gas-phase reaction CpIn + HBr → InBr + C5H6 / CCSD(T)//ωB97X-D3(BJ) (remark: the same calculation in ωB97M-V missed its lab check on activation energies; its basis overbinds saddles with such heavy atoms, so the barrier is probably too low) / enthalpic barrier at 298 K from infinitely separated reactants along the singlet reaction path: 38.4 kJ mol⁻¹
homogeneous gas reaction VCl4 + CH3 → VCl3 + CH3Cl (abstraction route) / PW6B95-D3(BJ)//ωB97X-D3(BJ) (remark: the same calculation in ωB97M-V missed its lab check on activation energies) / activation enthalpy at 298 K relative to the separated reactants on the triplet surface: -2.2 kJ mol⁻¹
protonolysis reaction GeCl2F2(g) + HF(g) → GeClF3(g) + HCl(g) / CCSD(T)//ωB97X-D3(BJ) (remark: the same calculation in ωB97M-V missed its lab check on activation energies; its basis overbinds saddles with such heavy atoms, so the barrier is probably too low) / enthalpic barrier at 298 K from infinitely separated reactants along the singlet reaction path: 105.8 kJ mol⁻¹
protonolysis reaction SiH2Br2(g) + H2(g) → SiH3Br(g) + HBr(g) / r2SCAN-D4//ωB97X-D3(BJ) (remark: the same calculation in ωB97M-V missed its lab check on activation energies) / enthalpic barrier at 298 K from infinitely separated reactants along the singlet reaction path: 191.3 kJ mol⁻¹
the gas-phase oxidative addition Ir(acac)(cod) + SiH2Cl2 → IrH(SiHCl2)(acac)(cod), acac: acetylacetonate, cod: 1,5-cyclooctadiene / ωB97M-V//ωB97X-D3(BJ) (remark: this method missed its lab check on activation energies) / enthalpic barrier at 298 K from infinitely separated reactants along the singlet reaction path: 2.5 kJ mol⁻¹
protonolysis reaction PtCl2(CO)2(g) + HBr(g) → PtBrCl(CO)2(g) + HCl(g) / PBE0-D3(BJ)//ωB97X-D3(BJ) (remark: the same calculation in ωB97M-V missed its lab check on activation energies) / enthalpic barrier at 298 K from infinitely separated reactants along the singlet reaction path: 44.3 kJ mol⁻¹
protonolysis reaction AlHCl2(g) + H2(g) → AlH2Cl(g) + HCl(g) / PW6B95-D3(BJ)//ωB97X-D3(BJ) (remark: the same calculation in ωB97M-V missed its lab check on activation energies; the saddle lies below the separated products) / enthalpic barrier at 298 K from infinitely separated reactants along the singlet reaction path: 135.3 kJ mol⁻¹
the gas-phase oxidative addition Pt(CH2CHCH2)2 + SiHCl3 → PtH(CH2CHCH2)2(SiCl3) / PW6B95-D3(BJ)//ωB97X-D3(BJ) (remark: the same calculation in ωB97M-V missed its lab check on activation energies) / enthalpic barrier at 298 K from infinitely separated reactants along the singlet reaction path: 30.6 kJ mol⁻¹
protonolysis reaction VCl4(g) + HI(g) → VCl3I(g) + HCl(g) / r2SCAN-D4//ωB97X-D3(BJ) (remark: the same calculation in ωB97M-V missed its lab check on activation energies) / doublet TS enthalpy relative to isolated reactants (T = 298 K): 50.1 kJ mol⁻¹
the gas-phase reaction NiCl2 + NH3 → NiCl(NH2) + HCl / CCSD(T)//PBE0-D3(BJ) (remark: not checked against measurements; the saddle lies below the separated products; the program warned about an electronic state; a large T1 diagnostic; the barrier from the reactants' complex may be much higher) / ΔH‡ (298 K), one step, relative to separated reactants: 67.2 kJ mol⁻¹
gas-phase reaction MoO2Br2 + Si(NH2)(OSiH3)3 → MoO(OSi(OSiH3)3)(NH2)Br2, second reactant: a molecular model of an amino group on oxide; surface modeled: silicon oxynitride / PBE0-D3(BJ)//ωB97X-D3(BJ) (remark: not checked against measurements; another of the model's groups binds in the highest saddle, which may lie too low) / enthalpic barrier at 298 K from infinitely separated reactants along the singlet reaction path: 2.5 kJ mol⁻¹
conversion of gaseous Ta((CH3)3CN)(N(CH3)2)3 and SiH4 into gaseous Ta((CH3)3CNH)(N(CH3)2)3(SiH3) via addition / PW6B95-D3(BJ)//ωB97X-D3(BJ) (remark: not checked against measurements) / enthalpic barrier at 298 K from infinitely separated reactants along the singlet reaction path: 111.9 kJ mol⁻¹
insertion reaction Si(CH3)4 + SiF2 → CH3Si(CH3)2SiF2CH3 in the gas phase / PBE0-D3(BJ)//ωB97X-D3(BJ) (remark: the same calculation in ωB97M-V missed its lab check on activation energies) / enthalpic barrier at 298 K from infinitely separated reactants along the singlet reaction path: 112.8 kJ mol⁻¹
gas-phase reaction of Si(CH3)3(N(CH3)2) with PH3 giving CH3N(CH3)Si(CH3)2PH2 and CH4 / CCSD(T)//ωB97X-D3(BJ) (remark: the same calculation in ωB97M-V missed its lab check on activation energies) / enthalpic barrier at 298 K from infinitely separated reactants along the singlet reaction path: 267.7 kJ mol⁻¹